First-principles data

r²SCAN run on Y2Si5 in No. 1 finished: density = 3.82 g/cm³, energy above competing phases = 47 meV/atom, cohesive energy = 5.02 eV/atom, states at Fermi level = 0.22 per eV per atom
r²SCAN run on CaIn2O2 in No. 164 finished: density = 5.85 g/cm³, energy above competing phases = 214 meV/atom, cohesive energy = 4.21 eV/atom, states at Fermi level = 0.23 per eV per atom
r²SCAN+U+rVV10 run on KV3Si6O17 in Cm finished: largest atomic moment = 1.55 μB, magnetisation = 0.00 T, lead of parallel spins over the best other order = -10 meV per magnetic atom
r²SCAN run on K2LiSb3O9 in No. 34 finished: formation energy = -1.77 eV per atom